DFT results

compound, symmetry, case, functional, remark, result, measured
KMgCl3, Pm-3m, -, r²SCAN+rVV10, -, ΔEf -2.3 eV atom⁻¹, -
"Si: the Si(001) surface with 1 C, 3 O and 2 H added, structure fa807c", -, -, PBEsol, -, relative energy (starting structure = 0) -0.29 eV, -
BiNa2Rb, Fm-3m, -, r²SCAN+rVV10, -, calculated density 4.50 g/cm^3; energy relative to competing phases -5 meV atom⁻¹; cohesive energy 1.92 eV atom⁻¹, -
LaOs2Si2, I4/mmm, -, DFT-r2SCAN, -, volume per atom 18 Å³/atom, -
"HfO2: polar orthorhombic HfO2 with 1 La and 2 O added, and 1 Hf removed, in charge state −1, structure 27982c", -, -, PBEsol, -, relative energy (starting structure = 0) -0.23 eV, -
pyrochroite manganese(II) hydroxide, P-3m1, -, r²SCAN+rVV10, -, magnetic moment per atom 0.0 μB/atom, -
RuIr2Zn, I-4m2, -, DFT-r2SCAN, -, ΔEf 0.0 eV atom⁻¹, -
SnTe, Pnma, -, r²SCAN+rVV10, -, calculated density 6.35 g/cm^3; energy relative to competing phases 13 meV atom⁻¹; cohesive energy 3.26 eV atom⁻¹, "SnTe (Fm-3m): density = 6.48 g/cm³, cohesive energy = 568 kJ/mol, or 2.94 eV per atom (heats of formation)"
NiZnLa2O6, R-3, -, r²SCAN+U, -, ΔEf -2.6 eV atom⁻¹, -
SrBi2O6, P-31m, -, an optimally tuned hybrid with spin-orbit coupling, -, computed energy band gap 3.3 eV, optical gap = 1.93 eV (diffuse reflectance)
uranium diarsenide (UAs2), P4/nmm, -, DFT-r2SCAN, -, ΔEf -0.9 eV atom⁻¹, formation enthalpy = -251 kJ/mol (298 K)
Cd3HgLi8Cl16, C2/m, -, r²SCAN+rVV10, -, volume per atom 22 Å³/atom, -
OsThGe2, Immm, -, DFT-r2SCAN, -, ΔEf -0.6 eV atom⁻¹, -
TbAlCH, R-3m, -, DFT-r2SCAN, -, calculated density 6.70 g/cm^3; DOS(EF) 0.136 per eV per atom, -
Ni2CaGe2, I4/mmm, -, DFT-r2SCAN, -, calculated density 6.15 g/cm^3; energy relative to competing phases -43 meV atom⁻¹; cohesive energy 4.39 eV atom⁻¹; DOS(EF) 0.58 per eV per atom, -
BaZn2O3, Immm, -, DFT-r2SCAN, -, Eb (hydrogenic donor) 11.29 meV; donor Bohr radius 28.0 Å; static dielectric constant for point-charge screening 22.7, -
SnGeO4, P2/c, -, DFT-HSE06, -, computed energy band gap 3.5 eV, -
Si(111) terminated with 2/3 ML CH3 and 1/3 ML SiH3 under −2.5% strain, -, -, DFT-PBEsol, counted from the hydrogen-terminated face, surface stress increment -0.637 N/m, -
CdNiMgLu2, Amm2, interstitial hydrogen atom (H_{i}), DFT-r2SCAN, -, binding energy Eb of one inserted H atom 0.65 eV; relaxation volume Ω_rel of an interstitial hydrogen atom 0.8 Å³; H-induced change in net cell magnetic moment (one atom added) 0.00 μB, -
Al4NiNd, Cmcm, -, DFT-r2SCAN, 4f moments left out, magnetic moment per atom 0.0 μB/atom, -
marcasite-type ruthenium diarsenide, Pnnm, (101) surface plane, RPBE, -, ΔE_H (RPBE) -0.06 eV, -
RaPd3, Pnma, -, DFT-r2SCAN, -, magnetic moment per atom 0.0 μB/atom, -
CsCl-type AlIr, -, (210) surface plane, r²SCAN+rVV10, -, surface formation energy 2.7 J/m², -
Be4LaCsN4, P4/nbm, -, r²SCAN+rVV10, -, volume per atom 14 Å³/atom, -